DFT results

LaRhCuSn$_{2}$ [P4/nmm, tetragonal], tin-119 Mössbauer spectra
functional: r2SCAN meta-GGA
mean IS (vs. CaSnO$_{3}$ or SnO$_{2}$): 1.79 mm/s

YMn6Sn4Ge2 [P6/mmm], 119Sn Mössbauer spectrum
functional: r2SCAN meta-GGA
mean IS (vs. CaSnO$_{3}$ or SnO$_{2}$): 1.98 mm/s

LaAu2Sn2 [P4/nmm], 119Sn Mössbauer spectrum
functional: r2SCAN meta-GGA
mean IS (vs. CaSnO$_{3}$ or SnO$_{2}$): 1.90 mm/s

Sn$_{4}$OF$_{6}$ [P2$_{1}$2$_{1}$2$_{1}$, orthorhombic], tin-119 Mössbauer spectra
functional: r2SCAN meta-GGA
mean IS (vs. CaSnO$_{3}$ or SnO$_{2}$): 3.22 mm/s